Simulation summary

r2SCAN predicts that CaZnO2 [Pnma, No. 62] has a frequency of the strongest IR mode of 282 1/cm, an IR intensity of the most intense mode of 474 km/mol, a sum of IR intensities of 2498 km/mol and a maximum polar LO phonon wavenumber of 632 1/cm.
r2SCAN+rVV10 and r2SCAN predicts that Rb2Hg2PdBr8 [C2/m] has a frequency of the strongest IR mode of 234 1/cm, an IR intensity of the most intense mode of 181 km/mol, a sum of IR intensities of 591 km/mol and a maximum polar LO phonon wavenumber of 254 1/cm.
r2SCAN+rVV10 and r2SCAN gives LaYIn2Se4 [P2/m] a frequency of the strongest IR mode of 137 1/cm, an IR intensity of the most intense mode of 618 km/mol, a sum of IR intensities of 2504 km/mol and a maximum polar LO phonon wavenumber of 209 1/cm.
r2SCAN predicts that Bi4Nb2O11 [P-1] has a frequency of the strongest IR mode of 131 1/cm, an IR intensity of the most intense mode of 3074 km/mol, a sum of IR intensities of 29361 km/mol and a maximum polar LO phonon wavenumber of 847 1/cm.
r2SCAN and HSE06 gives copper(II) tungstate [P-1, No. 2] a frequency of the strongest IR mode of 643 1/cm, an IR intensity of the most intense mode of 1380 km/mol, a sum of IR intensities of 5219 km/mol and a maximum polar LO phonon wavenumber of 1034 1/cm.
r2SCAN+rVV10 and r2SCAN predicts that indium monoselenide [Pnnm, No. 58] has a frequency of the strongest IR mode of 146 1/cm, an IR intensity of the most intense mode of 189 km/mol, a sum of IR intensities of 501 km/mol and a maximum polar LO phonon wavenumber of 205 1/cm.
r2SCAN and HSE06 gives PdTiF6 [R-3, No. 148] a frequency of the strongest IR mode of 510 1/cm, an IR intensity of the most intense mode of 2339 km/mol, a sum of IR intensities of 4438 km/mol and a maximum polar LO phonon wavenumber of 720 1/cm.
r2SCAN+rVV10 and r2SCAN predicts that RbBiSiS4 [P21/c, No. 14] has a frequency of the strongest IR mode of 554 1/cm, an IR intensity of the most intense mode of 532 km/mol, a sum of IR intensities of 2945 km/mol and a maximum polar LO phonon wavenumber of 579 1/cm.